DFT results

transition structure for gas-phase silyl-group transfer between TiI4 and Si2Cl6 to form Ti(SiCl3)I3 and SiCl3I, S = 0 pathway | ωB97X-D3(BJ) | Ti-I distance (breaking bond): 2.75 Å | Ti-I Mayer bond order (breaking bond): 0.69 | Si-Si distance (breaking bond): 2.73 Å | Si-Si Mayer bond order (breaking bond): 0.46 | Ti-Si distance (forming bond): 2.81 Å | Ti-Si Mayer bond order (forming bond): 0.39
Ru (space group P63/mmc), (2-1-10) surface, unreconstructed, terrace ending in a close pair of planes, vicinal to (10-10), second lowest-energy edge termination in PBEsol, whose least coordinated atom is Ru with 5 neighbours | RPBE on rescaled PBEsol geometries (remark: not checked against measurements) | surface energy: 3.15 J/m²